In3Al2P4Sb (Cm), neutral In-on-Al antisite (next to 3 P and 1 Sb), 30-atom cell, from the pure elements | r²SCAN | formation energy: 0.19 eV
AgBrCl, neutral missing silver atom in a sheet, 36 atoms per supercell | HSEsol (remark: doubtful: the run may have ended in a false, metastable or unconverged electronic or spin state) | work function: 6.99 eV
ordered Hf0.5Zr0.5S1.25Se0.75 (P3m1, trigonal), sulfur-site arsenic (site 5 of 5), on 1 of 15 sublattice sites | PBEsol (remark: doubtful: it includes the strain energy of another functional's geometry) | substitution energy: 2.79 eV
(010) CuGe2P3 surface (Cc, monoclinic), 17.0 Å thick film | HSEsol | electron affinity: 4.81 eV
Sr2Au6Ge3 (P31m, trigonal), gold-site indium (3-fold site), on 1 of 18 sublattice sites | rev-vdW-DF2 | density of states within about 0.4 eV of the Fermi level: 0.381 states/eV per atom
SrRh2Zn (R-3m, rhombohedral) | PET-MAD-S 1.6 (machine-learned potential) | elastic constant C44: 13.50 GPa | Poisson's ratio (Hill average): 0.294
SrMgNiGa (R3m, rhombohedral), neutral gallium-on-nickel antisite defect, 32 atoms per supercell, pure elements as reference | MACE-MPA-0 (machine-learned potential) | formation energy: -0.28 eV
Ba3Mg3Au6ZnCd2 (C2) | r²SCAN | density: 8.672 g/cm³ | mean distance to the nearest neighbour: 2.893 Å | lattice constant a: 6.336 Å | lattice constant b: 18.90 Å | lattice constant c: 7.008 Å | β of the conventional cell: 116.8 °
Si4CSnGe2 (Cm, monoclinic) | LDA (remark: doubtful: it includes the strain energy of another functional's geometry) | energy of mixing from Si4CGe3 and Si4CSn3 in the Cm structure: 86.30 meV/atom
ordered Hf0.25Zr0.25Ti0.5N (R-3m, rhombohedral) | optB88-vdW (remark: doubtful: it includes the strain energy of another functional's geometry) | formation energy: -2.00 eV/atom
Sc5Se4S (I4/m), (100) surface, 8.5 Å film | r2SCAN+SOC | work function: 2.85 eV
Ca2AgCu4As3 (C222, orthorhombic), arsenic-site tellurium (4-fold site), on 1 of 9 sublattice sites | optPBE-vdW (remark: doubtful: it includes the strain energy of another functional's geometry) | substitution energy: 0.05 eV
ScInS3 (P21/m), sheet, 1 layer | r2SCAN+D3(BJ) | cleavage energy: 0.30 J/m2
(001) RuZnO4 surface (P2/c, monoclinic), 5.0 Å thick film | PBEsol+DMFT | largest lasting moment of a d shell in the paramagnet: 0.930 μB | largest instantaneous moment of a d shell: 1.824 μB
BaMnF4 (Cmc21), (010) surface, 15.1 Å film | r²SCAN (remark: not the ground state) | ionization energy: 4.39 eV
(010) MgY3Pd2CuAl2 surface (Amm2, orthorhombic), 6.2 Å thick film | PET-MAD-S 1.6 (machine-learned potential) | surface energy: 1.51 J/m2
Na2BeGeSe4 (I-4, tetragonal) | MACE-MPA-0+D3(BJ) (machine-learned potential) | elastic constant C11: 79.49 GPa | elastic constant C12: 30.11 GPa | elastic constant C13: 29.83 GPa | elastic constant C33: 34.47 GPa | elastic constant C44: 21.51 GPa
CaSnBr4 (C2/m), neutral Ca interstitial, 36-atom cell | HSE06 | calculated gap between filled and empty levels: 1.680 eV
(110) ordered Sr0.8Ca0.2O surface (I4/m, tetragonal), 11.3 Å thick film | r²SCAN | surface energy: 1.01 J/m2
Y2Pt3PdGe4 (P-4m2, tetragonal), neutral missing platinum atom (4-fold site), 30 atoms per supercell, pure elements as reference | PET-OMAD-S (machine-learned potential) | formation energy: 1.63 eV
spinel Mg2VO4, magnesium-site palladium, on 1 of 16 sublattice sites | r²SCAN | spin polarisation near the Fermi level: 99.87 % | net spin moment of the cell: 6 μB | largest spin moment on one atom: 1.052 μB
SrNi2As2O8 (R-3, rhombohedral) | GAM | calculated widest gap near the Fermi level: 0.974 eV | calculated gap between filled and empty levels: 0.974 eV
ZrCuGeAs (P4/nmm), (100) surface, 7.4 Å film | HSE06 | calculated band gap: 0.00 eV
La2Pd2Cu (Immm), neutral La vacancy, 40-atom cell | HSE06 | density of states within about 0.4 eV of the Fermi level: 0.578 states/eV per atom